First-principles data

[r²SCAN] double perovskite neodymium magnesium titanate: volume = 11.9 Å³/atom
[r²SCAN+rVV10] rhombohedral MnAs₂Te₄ [No. 166]: largest atomic moment = 4.04 μB, magnetisation = 0.00 T, lead of parallel spins over the best other order = -372 meV per magnetic atom
[r²SCANh] orthorhombic ferroferric oxide [No. 51]: largest atomic moment = 3.76 μB, magnetisation = 0.62 T, lead of parallel spins over the best other order = -176 meV per magnetic atom; vs experiment: Fe3O4 (Fd-3m): ordered moment 3.82 μB (for Fe, A site, polarized neutron diffraction); Fe3O4 (inverse spinel, Fd-3m): saturation magnetisation 0.603 T (saturation)
[r²SCANh] hexagonal CuDy₃SiS₇ [No. 173] (remark: 4f moments left out): net moment = 0.00 μB/atom
[r²SCAN] tetragonal Ga₂LiAsS₂ [No. 119]: shear modulus = 30 GPa, Young's modulus = 77 GPa
[r²SCAN] alpha-quartz silicon dioxide, (10-11)-oriented surface: surface energy = 1.26 J/m2; vs experiment: surface energy 0.5 J/m² (quartz, (10-11) face, 77 K)
[r²SCAN] rhombohedral PtRh₃Mn₄ [No. 166], (11-20)-oriented surface: work function = 4.56 eV
[HSE] trigonal Sb₂B₃N₃TeBr [No. 150]: theoretical band gap = 1.02 eV
[r²SCAN] NaCdAs [P63mc]: net moment = 0.00 μB/atom
[r²SCAN] orthorhombic V₂Nb₃Ge [No. 65]: energy of formation = -0.15 eV/atom
[r²SCAN] tetragonal TcNb₂ [No. 139], (213)-oriented surface: work function = 3.80 eV
[G₀W₀@r²SCAN] orthorhombic PbZnCs₂ [No. 63], start: r²SCAN: least direct gap by G0W0 from r2SCAN = 0.86 eV, excess of the least direct gap over the band gap by G0W0 from r2SCAN = 0.00 eV
[r²SCAN+U] orthorhombic Co₂Ca₃O₅ [No. 31]: energy of formation = -2.45 eV/atom
[r²SCAN] RbN [Pmmm]: energy of formation = -0.09 eV/atom
[HSE] orthorhombic Cd₃Te₂Se [No. 44]: theoretical band gap = 1.41 eV
[r²SCAN] hexagonal W₁₆Ti₁₇B₃₂C₁₇ [No. 187]: density = 9.40 g/cm³, energy above competing phases = 22 meV/atom, cohesive energy = 7.25 eV/atom, states at Fermi level = 0.16 per eV per atom
[r²SCAN+U] Fe3AlO6 [Pna21]: energy of formation = -2.10 eV/atom
[HSE] tetragonal AgBF₅ [No. 85]: theoretical band gap = 2.79 eV
[r²SCAN+rVV10] triclinic SnIn₂O₅ [No. 2]: volume = 12.3 Å³/atom
[PET-MAD, harmonic, on a structure that the potential relaxed and DFT didn't] orthorhombic ReHfBa₂N₅ [No. 74]: lowest optical phonon at Γ (negative if imaginary) by a learned potential = 43 cm⁻¹, highest phonon at Γ without the LO shift by a learned potential = 947 cm⁻¹, lowest phonon among the waves that double the cell (negative if imaginary) by a learned potential = -22 cm⁻¹, most imaginary phonon (negative, or 0 if there is none) by a learned potential = -22 cm⁻¹, top of the phonon spectrum by a learned potential = 948 cm⁻¹
[r²SCAN] orthorhombic Ga₂Ni₃As [No. 31]: net moment = 0.00 μB/atom
[HSE] trigonal Ru₂CaO₆ [No. 162]: largest atomic moment = 1.57 μB, magnetisation = 0.00 T, lead of parallel spins over the best other order = -88 meV per magnetic atom
[r²SCAN+U] Mg4NiMn3O8 [C222], (100) surface: surface energy = 0.95 J/m2
[HSE] CuFeO2 [P3221]: energy of formation = -1.17 eV/atom; vs experiment: CuFeO2 (R-3m): formation enthalpy -512.9 kJ/mol (298 K)